Calculated properties

We ran transition-state theory on rev-vdW-DF2 on r2SCAN+rVV10 geometries on a single S atom on freestanding pristine hexagonal 2L-SiO2 (remark: not checked against measurements; the atom probably desorbs more easily than it passes; rough, by a factor of ten or more; no tunnelling) and found that its decimal logarithm of the 25 °C crossing rate in s⁻¹ over the through-sheet barrier from the as-landed state is 1.6 and its decimal logarithm of the 400 °C crossing rate in s⁻¹ over the through-sheet barrier from the as-landed state is 6.8. We ran RPBE ΔSCF on r2SCAN+rVV10 geometries on a C atom (bonded to 2 F and C, and to Cu of the surface; one of 2 alike) of intact adsorbed C2F4 on clean Cu(111) surface (1.14 nm⁻² coverage) (remark: not checked against measurements) and found that its binding-energy shift ΔE_B of the C 1s level from that of C bound to 2 F and one C in gaseous C2F4 after addition of the adsorbate-free surface's work function φ is -4.64 eV. We ran RPBE on rescaled r2SCAN geometries on a free-standing (110) slab, 0.43 nm thick, of Al3Sc (scandium trialuminide) [Pm-3m, no. 221] (3 atomic layers, Al-terminated on both sides, T = 300 K, transport along [1-10]) (remark: not checked against measurements; functionals differ widely on its moments) and found that its Sharvin conductance per unit width with E_F shifted by -0.2 eV is 3.84 G₀/nm, its Sharvin conductance per unit width with E_F shifted by -0.1 eV is 3.62 G₀/nm, its Sharvin conductance per unit width with E_F shifted by +0.1 eV is 2.85 G₀/nm and its Sharvin conductance per unit width with E_F shifted by +0.2 eV is 2.94 G₀/nm. When an N atom (bonded to 2 H and N) of gaseous methylhydrazine (MeNHNH2) (isolated molecule) is calculated with RPBE ΔSCF on r2SCAN+rVV10 geometries, the vacuum-referenced N 1s core-level binding energy calibrated against one experimental peak is 405.64 eV and the E_B(N 1s) − E_B(N 1s of N bonded to 3 H in gas-phase NH3) is 0.12 eV.